| Compound | Space group | System | Theory | Remark | Result |
|---|---|---|---|---|---|
| TlCu2Se2 | I4/mmm | r2SCAN structure | DFT-HSE06 | - | product ρλ of resistivity and mean free path (constant mean free path, along a) 17.3 ×10⁻¹⁶ Ω m²; product ρλ of resistivity and mean free path (constant mean free path, along c) 66.5 ×10⁻¹⁶ Ω m²; product ρλ of resistivity and mean free path (constant mean free path, from the conductivity's mean over directions) 23.0 ×10⁻¹⁶ Ω m² |
| α-cristobalite SiO2 (101) with silanol number αOH = 4.9 nm⁻² (single silanols) | - | O atom (in C13H17HfO; bonded to C and Hf; accepting 2 H bonds from O) of the adsorbed product of the step O-H* + Hf(MeCp)2Me(OMe) → O-Hf(MeCp)2(OMe)* + CH4, adsorption density 0.61 nm⁻² | r2SCAN ΔSCF on r2SCAN+rVV10 geometries | not checked against measurements; the product may have lower forms | core-level O 1s binding-energy shift (relative to O bonded to C and Hf in gaseous Hf(MeCp)2Me(OMe)) 0.66 eV; initial-state part of the O 1s shift (relative to O bonded to C and Hf in gaseous Hf(MeCp)2Me(OMe)) 1.27 eV; final-state (screening) part of the O 1s shift (relative to O bonded to C and Hf in gaseous Hf(MeCp)2Me(OMe)) -0.61 eV |
| ferroelectric orthorhombic zirconium oxide | - | Hf replacing Zr, chemical potentials referenced to the elemental phases | r2SCAN with HSE06 band edges | not checked against measurements | formation energy with Fermi level in mid gap -0.15 eV; most stable charge with Fermi level in mid gap 0.00 e |
| amorphous InGaZnO4 quenched at 3 K/ps | - | Ga atom (bonded to 4 O; 3.48 Å from the defect) at an O vacancy (charge +2; the missing O was bonded to 3 In; nearest metals In at 1.9 Å, In at 2.3 Å, In at 2.3 Å, Ga at 3.0 Å and Ga at 3.5 Å) | DFT-r2SCAN | not checked against measurements; a learned potential made the glass; without the cell's charged background, about 0.2 eV higher per unit of positive charge; with the core hole its sign may differ | initial-state Ga 1s binding-energy shift (relative to its element's mean in the defect-free film) 0.07 eV; initial-state Ga 1s binding-energy shift (relative to the same atom without the defect) 0.06 eV |
| the gas-phase ligand exchange Ru(EtCp)2 + AlCl3 → Ru(EtCp)Cl + Al(EtCp)Cl2 | - | - | PW6B95-D3(BJ)//ωB97X-D3(BJ) | not checked against measurements | reaction enthalpy at 298 K 226.9 kJ/mol |
| a-In–Ga–Zn–O with cation ratio In:Ga:Zn = 3:1:2 | - | O atom (bonded to 2 In and 1 Ga; 3.13 Å from the defect) at an O vacancy holding one H (charge +1; as H on metal; the missing O was bonded to 1 In and 3 Zn; nearest metals Zn at 2.0 Å, In at 2.1 Å, Zn at 2.4 Å, Zn at 2.5 Å and Zn at 3.4 Å) | HSE06 on r2SCAN geometries | such values missed their lab check; a learned potential made the glass | quadrupole coupling C_Q of ¹⁷O 5.64 MHz |
| freestanding HfO2 membrane with (001) faces and 8 cation layers, derived from the polar oIII polymorph (Pca2_1) | - | polar axis along c, 2 × (O → 2 F) per face per 26 Å² cell, face polarity as cut | r2SCAN+rVV10 | not checked against measurements; the film left that phase as it relaxed, and what it became depends on the search | change from the bulk in the spacing between cation layers 7 and 8 (counted from the polarization's positive face) 11.6 % |
| Si-O bond-breaking step in wet etching of a silylated oxide or low-k film by aqueous OH⁻ (cluster model Si(CH3)3-OSi(OH)3) | - | microsolvated by 3 extra waters, 1 mol/L etchant, associative route | ωB97M-V/SMD//B3LYP-D4 | this method missed its lab check | gas-phase electronic part of the Gibbs energy barrier at 25 °C 69.0 kJ/mol; continuum solvation part of the Gibbs energy barrier at 25 °C 16.9 kJ/mol; zero-point part of the Gibbs energy barrier at 25 °C -6.9 kJ/mol; thermal enthalpy part of the Gibbs energy barrier at 25 °C 0.0 kJ/mol; entropic (-TΔS) part of the Gibbs energy barrier at 25 °C 0.4 kJ/mol |
| A-type lanthanum(III) oxide | - | vanadium replacing La | r2SCAN with HSE06 band edges | less sure for a partly filled d or f shell; r2SCAN misplaces the host's 4f levels; a charge may not be stable; an unsure finite-size correction; the host's gap may be too narrow; this method missed its lab check | transition level above valence band (-2/-4) 5.15 eV; transition level below conduction band (-2/-4) 0.14 eV |
| bare TiN(100) | - | reaction H2 → H* + H* (on the surface's metal atoms), 1.16 nm² cell | rev-vdW-DF2//r2SCAN+rVV10 | not checked against measurements | reaction energy (from the separated reactants to the adsorbed products) 0.64 eV |
| aqueous conversion of [Fe(C2H4NO2)(OH)(H2O)3]⁺ (octahedral, sextet, ligand bound by 1 amine N and 1 carboxyl O) to [Fe(C2H5NO2)(OH)2(H2O)3]⁺ (octahedral, sextet, ligand bound by 1 carboxyl O, protonated at amine N) | - | balanced by liquid water; ligand, in any protonation state: glycinate | LC-ωPBE-D3(BJ)/SMD//B3LYP-D4 with no outer waters | not checked against measurements | standard Gibbs energy change at 25 °C 21.2 kJ/mol |
| YF3(s) | Pnma | etch reaction YF3(s) + HCl(g) → YF2Cl(g) + HF(g) | rev-vdW-DF2//r2SCAN+rVV10 | only r2SCAN+rVV10 has a lab check's verdict | overall reaction energy per atom removed 4.19 eV |
| gas-phase electron-impact dissociative ionization AsO(OH)2 + e⁻ → OH⁺ + AsO(OH) + 2e⁻ | - | - | PBE0-D3(BJ)//ωB97X-D3(BJ) | not checked against measurements | thermochemical threshold energy at 0 K 14.58 eV |
| gas-phase reaction Cr(CO)5(NCMe) → Cr(CO)5 + MeCN | - | NCMe: acetonitrile | a collision-limit estimate on CCSD(T)//PBE0-D3(BJ) | not checked against measurements; the program warned about an electronic state | log10 of an upper bound on the high-pressure rate constant in s⁻¹ (200 °C) 3.6; log10 of an upper bound on the high-pressure rate constant in s⁻¹ (300 °C) 6.2; log10 of an upper bound on the high-pressure rate constant in s⁻¹ (400 °C) 8.0 |
| cubic BaF2 (barium fluoride) | #225 | isostructural with calcium fluoride | DFT-r2SCAN | - | Bader charge of Ba (on the site beside 8 F) 1.71 e; Bader charge of F (on the site beside 4 Ba and 6 F) -0.86 e |
| TaI3 adsorbed on the (110) facet of Al3Ta with Al as the terminating layer | - | - | rev-vdW-DF2 | this method missed its lab check | adsorption energy (negative if bound) -4.72 eV; formation energy (against Ta(s), HI(g) and H2(g)) -4.30 eV |
| the gas-phase reaction BMe2(SiCl3) → BMe2 + SiCl3 | - | - | a collision-limit estimate on ωB97M(2)//PBE0-D3(BJ) | not checked against measurements | log10 of an upper bound on the high-pressure rate constant in s⁻¹ (200 °C) -22.8; log10 of an upper bound on the high-pressure rate constant in s⁻¹ (300 °C) -15.5; log10 of an upper bound on the high-pressure rate constant in s⁻¹ (400 °C) -10.4 |
| bare α-Al2O3(0001) | - | surface Al atom (bonded to 3 O, and to Br of the adsorbate; 0.5 Å above the adsorbate-free surface's top heavy atom) beside reacted SiBr4 (split into Br3Si (on Al and O) and Br (on Al)), coverage 0.73 per nm² | r2SCAN ΔSCF on r2SCAN+rVV10 geometries | its lab check passed, but had no case like this; its calibration, in a metal, may not carry over; other products may be lower | core-level Al 2p3/2 binding energy (from the vacuum level of the adsorbate-free surface, calibrated to one measured line) 77.88 eV |
| bare Pt(111) | - | etch step NF3(g) → F (on 1 Pt) + NF2 (on 1 Pt) (NF3 breaking its N-F bond), 1.07 nm² cell | rev-vdW-DF2//r2SCAN+rVV10 | not checked against measurements; its electronic state is in doubt | adsorption energy before reaction (negative if bound) -0.13 eV; reaction energy (from the separated reactants to the product) -1.27 eV |
| amorphous In2O3 | - | O atom (bonded to 3 In; 2.79 Å from the defect) at interstitial H (charge -1; as a hydroxyl; nearest metals In at 2.6 Å, In at 2.7 Å, In at 2.7 Å, In at 3.2 Å and In at 3.2 Å) | HSE06 on r2SCAN geometries | such values missed their lab check; a learned potential made the glass; it may ionize in a larger cell; metals trap two of the electrons, and in HSE06 such forms are almost never as stable as charge +1; includes a lasting rearrangement of the glass | quadrupole coupling C_Q of ¹⁷O 4.78 MHz |
| surface reaction Ru(cyclo[CH2CHCHCHCHCH])(CO)3_ads → Ru(CO)3_ads + cyclo[CH2CHCHCHCHCH]_ads on Ru(10-11) | - | - | harmonic transition-state theory on RPBE//rev-vdW-DF2 | a ligand is bound by another atom than usual; the barrier may be too low, as DFT didn't follow the whole path | log10 of the backward rate constant in s⁻¹ (300 °C, per site at unit coverages) 7.8 |
| amorphous phosphosilicate with a 1:8 phosphorus-to-silicon atom ratio (represented by Si32P4O74) | - | reaction P-O + H2 → P-H + H-O of one molecule with one P-O bond, at one 1.55 Å bond of the attacked PO4 unit, selected for low transition-state energy, the leaving O bridging 1 P and 1 Si at an angle of 147° | transition-state theory on r2SCAN+rVV10 | not checked against measurements; the glass is a bond-switching model; may be several orders of magnitude too high; the highest of 2 saddles; the H passes by way of another atom; a higher saddle may lie on the way; no tunnelling or back reaction | log10 of the rate constant in s⁻¹ (once the molecule is beside the bond, 25 °C) -23.3; log10 of the rate per bond in s⁻¹ (in equilibrium with the gas at 1 bar, 25 °C) -28.9 |
| second intermediate in the H3PO4-assisted hydrolysis of the Si–N bond of Si(OH)3-NH2 (silicon nitride cluster model) in aqueous solution | - | 3 further explicit waters, etchant at 1 mol/L, associative path; at this point: adduct | ωB97M-V/SMD//B3LYP-D4 | - | Si-N Wiberg bond order (bond to the leaving group) 0.42; intrinsic atomic orbital charge on the central Si 1.86 e; intrinsic atomic orbital charge on the leaving N -0.76 e |
| (100) silicon with a 2×1 dimer reconstruction and every dimer atom singly Cl-terminated | - | etch step (*Si)2CCl2 + HCl(g) → (*Si)CHCl2 + *SiCl (HCl breaking the C-Si back bond; once the site has reacted with 1 Cl2; C in place of the reacting Si atom), simulation cell of 1.18 nm² | HSE06-D3(BJ)//r2SCAN+rVV10 | includes the strain of a crowded layer; its k-points omit Γ, so the gap may be too wide | calculated gap of the thin slab with its surface states (before the step) 1.97 eV; highest occupied level of the slab (before the step, relative to vacuum) -6.54 eV; lowest unoccupied level of the slab (before the step, relative to vacuum) -4.57 eV; calculated gap of the thin slab with its surface states (at the transition state) 1.74 eV; calculated gap of the thin slab with its surface states (with the products adsorbed) 2.08 eV |
| bare Cu(111) surface relative to amorphous HfO2 with 6.7 OH nm⁻² | - | initial uptake of (cyclopentadienyl)tris(dimethylamido)hafnium after the inhibitor 2,2,6,6-tetramethyl-3,5-heptanedione (enol) (100 Pa; a layer with a one-molecule gap in each cell wherever it stays), precursor partial pressure 10 Pa | transition-state theory on optB88-vdW//r2SCAN+rVV10 (no better than guessing on published processes) | r2SCAN+rVV10 missed its lab check on sticking probabilities; first steps on ideal surfaces, not a film's selectivity; one patch of a glass that a learned potential made; this approach missed its lab check on selectivity; uptake on Cu(111) may be too high | log10 of the uptake rate on Cu(111) over that on HfO2 (150 °C) 0.0; log10 of the uptake rate on Cu(111) over that on HfO2 (250 °C) 0.0 |
| formation of CoH(CH2CHCH2)Cl(CO)2 from Co(CH2CHCH2)(CO)2 and HCl by gas-phase oxidative addition | - | - | transition-state theory with Eckart tunneling on PW6B95-D3(BJ)//ωB97X-D3(BJ) | the same calculation in ωB97M-V missed its lab check on rates; may be far slower at low pressure | log10 of the rate constant in cm³ molecule⁻¹ s⁻¹ (100 °C, high-pressure limit) -19.7; log10 of the rate constant in cm³ molecule⁻¹ s⁻¹ (200 °C, high-pressure limit) -18.3; log10 of the rate constant in cm³ molecule⁻¹ s⁻¹ (300 °C, high-pressure limit) -17.4; log10 of the rate constant in cm³ molecule⁻¹ s⁻¹ (400 °C, high-pressure limit) -16.7 |
| B2_ad → 2 B_ad on Mo(321) | - | - | harmonic transition-state theory on rev-vdW-DF2 | this method missed its lab check on barriers | log10 of the forward rate constant in s⁻¹ (200 °C) 1.8; log10 of the forward rate constant in s⁻¹ (300 °C) 3.8; log10 of the forward rate constant in s⁻¹ (400 °C) 5.2; log10 of the backward rate constant in s⁻¹ (300 °C, per site at unit coverages) 5.2 |
| gaseous InF3(C2H4) | - | name: (ethylene)trifluoroindium | binary-encounter-Bethe (BEB) theory on Hartree-Fock orbitals with an ωB97M-V threshold | not checked against measurements | electron-impact ionization rate coefficient (Maxwellian electrons, kT = 2 eV) 4.1e-17 m³/s; electron-impact ionization rate coefficient (Maxwellian electrons, kT = 3 eV) 5.8e-16 m³/s; electron-impact ionization rate coefficient (Maxwellian electrons, kT = 5 eV) 6e-15 m³/s; electron-impact ionization rate coefficient (Maxwellian electrons, kT = 10 eV) 4.6e-14 m³/s |
| the reactant complex of the gas-phase abstraction Ti(N(CH3)2)4 + OH → Ti(CH3NCH2)(N(CH3)2)3 + H2O | - | doublet | ωB97X-D3(BJ) | - | entropy at 298 K and 1 bar relative to the separated reactants -141.8 J/(mol K); Ti-O distance (additional bond between the two reactants) 1.87 Å; Ti-O Mayer bond order (additional bond between the two reactants) 1.10; total Hirshfeld charge on the first reactant's atoms 0.23 e; net spin population on the first reactant's atoms 1.00 |
| gaseous GeI4 | - | name: germanium tetraiodide | r2SCAN-D4//ωB97X-D3(BJ) | not checked against measurements; probably a little low, as the bonds to iodine come out too short | vertical electron affinity 1.93 eV; anion vertical detachment energy 3.01 eV |
| beta-silicon nitride | #176 | Cr replacing Si, charge -1, spin 3/2, about Cs symmetry, nucleus: Si with 4 N at 1.68 to 1.75 Å, 3.01 Å from the atom with the most spin | DFT-HSE06 | - | net spin on the atom (in its Voronoi cell) 0.006 electrons; net s spin on the atom (in its PAW sphere) 0.002 electrons; net p spin on the atom (in its PAW sphere) 0.003 electrons; net d spin on the atom (in its PAW sphere) 0.002 electrons |
| one Cu-for-Si substitution 4.2 Å deep in TaSi2(10-12) with Si termination | - | - | r2SCAN+rVV10 on rescaled rev-vdW-DF2 geometries | the same calculation in rev-vdW-DF2 missed its lab check on pure metals | substitution energy (Cu taken from solid Cu, Si returned to solid Si) 1.36 eV |